First-principles data

Compound & Space group & Case & Method & Remark & Result \\
\hline
SiSbTe2S & #1 & - & r2SCAN+D3(BJ) & - & volume 29.6 Å³ per atom \\
(100)-oriented Nb3Al2 surface & #127 & 13.9 Å thick layer & AM05 & - & work function 3.79 eV \\
ScAgTe2 & P-3m1 & (10-10) surface, 10.8 Å film & HISS+SOC & - & computed band gap 1.42 eV \\
AgIn2Ga9 & #123 & - & r2SCAN-L & - & density of states within about 0.4 eV of the Fermi level 0.381 states/eV per atom \\
Hf4Zr2FeAs2 & #38 & - & PET-OMat-S (machine-learned potential) & - & transverse speed of sound in a polycrystal 2.385 km/s; elastic Debye temperature 296.8 K \\
Mn2CoAl & P4mm & Fe substituting for Co, 1 in 8 & r2SCAN & - & density of states within about 0.4 eV of the Fermi level 0.701 states/eV per atom; spin polarisation near the Fermi level -24.78 %; net spin moment of the cell 62.84 μB; largest spin moment on one atom 3.441 μB \\
HfIn2 & P4/mmm & neutral Hf vacancy, 24-atom cell & r2SCAN+D3(BJ) & - & density of states within about 0.4 eV of the Fermi level 0.673 states/eV per atom \\
silver indium selenide & #166 & Mn_Ag defect, substituted fraction x = 1/7 & PBEsol & - & substitution energy -0.38 eV \\
Cu7In6 & R-3m & (10-11) surface, 13.3 Å film & PBEsol & - & density of states within about 0.2 eV of the Fermi level 0.312 states/eV per atom \\
VMn2Zn & #123 & - & SevenNet-l3i5 (machine-learned potential) & doubtful: it relaxed to a cell whose proportions differ from the given one's by over 8% & elastic constant C44 77.41 GPa; Poisson's ratio (Hill average) 0.343; longitudinal speed of sound in a polycrystal 5.046 km/s; transverse speed of sound in a polycrystal 2.466 km/s; elastic Debye temperature 355.9 K \\
BaGa2Si2 & #63 & - & r2SCAN+rVV10 & - & density of states within about 0.4 eV of the Fermi level 0.157 states/eV per atom \\
(110)-oriented TaMn4Al3 surface & #123 & 10.6 Å thick layer & HSE06 & doubtful: it includes the strain energy of another functional's geometry & surface energy 1.70 J/m² \\
Ti2NiAs & #2 & P_As defect, substituted fraction x = 1/8 & r2SCAN & - & density of states within about 0.4 eV of the Fermi level 0.761 states/eV per atom \\
(11-20)-oriented RbGeO6I surface & #149 & 10.1 Å thick layer & HSE06 & - & surface energy 0.81 J/m² \\
ordered Ga0.75Al0.25Sb & #6 & Ni_Al defect, substituted fraction x = 1/4 & HSE06 & doubtful: the cell isn't fully relaxed & substitution energy 1.31 eV \\
LuAP perovskite & - & - & PET-OMat-S (machine-learned potential) & - & volume 10.1 Å³ per atom \\
Cd7Se3Te4 & P1 & Br substituting for Te (site 2 of 4), 1 in 8 & PBEsol & - & substitution energy 0.20 eV \\
wolframite-type MgMoO4 & P2/c & Ga substituting for Mo, 1 in 4 & HSE06 & doubtful: the k-mesh, or the interpolation on it, may be too coarse & computed gap between filled and empty levels 0.223 eV \\
SrPd4In6 & #121 & - & r2SCAN & - & density of states within about 0.4 eV of the Fermi level 0.427 states/eV per atom \\
Cd2Pb3Sn3S8 & Pmm2 & - & HSE06 & doubtful: it includes the strain energy of another functional's geometry & energy of mixing from Pb5Sn3S8 and Cd5Sn3S8 in the Pmm2 structure 9.273 meV/atom \\
Al6PAs5 & #21 & neutral V_Al defect (next to 4 As), 48-site supercell & r2SCAN & - & net spin moment of the cell 3 μB; largest spin moment on one atom 0.337 μB \\
(010)-oriented MgZn2S3 surface & #44 & 17.4 Å thick layer & WC & - & electron affinity 3.96 eV \\
MnFeAl2 & Cmcm & - & PBEsol & - & longitudinal speed of sound in a polycrystal 6.806 km/s; transverse speed of sound in a polycrystal 3.533 km/s; elastic Debye temperature 514.0 K \\
Ga6Al2N5As3 & #1 & - & PBEsol & doubtful: it relaxed to a cell whose proportions differ from the given one's by over 8% & density of states within about 0.4 eV of the Fermi level 0.072 states/eV per atom \\